Computed values

GFN1-xTB (tight binding) run on orthorhombic Al4NP3 (Amm2) (remark: without LO-TO splitting) finished: ω_max(Γ) = 435 1/cm
LDA run on orthorhombic HgSnSe (Cmme), -2% biaxial strain in the (001) plane (remark: without LO-TO splitting) finished: ω_max(Γ) = 128 1/cm
PBEsol run on orthorhombic MgMn3STe3 (Amm2) (remark: not the ground state; without LO-TO splitting) finished: ω_max(Γ) = 273 1/cm
HSE06 run on cubic CoAl7 (Fm-3m) (remark: doubtful: a missing or small moment may come from starting with too little spin, or none; without LO-TO splitting) finished: ω_max(Γ) = 405 1/cm
PET-OMat-S (machine-learned potential) run on CaFeMnGe2 (I-4m2) (remark: without LO-TO splitting) finished: ω_max(Γ) = 275 1/cm
MACE-MPA-0 (machine-learned potential) run on orthorhombic MoCo (Pmma) (remark: without LO-TO splitting) finished: ω_max(Γ) = 208 1/cm
PBEsol run on trigonal In5GaAs3P3 (P3m1) (remark: without LO-TO splitting) finished: ω_max(Γ) = 325 1/cm
SevenNet-0 (machine-learned potential) run on tetragonal Ti2IrB2 (P4/mbm) (remark: doubtful: it relaxed to a cell whose proportions differ from the given one's by over 8%; without LO-TO splitting) finished: ω_max(Γ) = 604 1/cm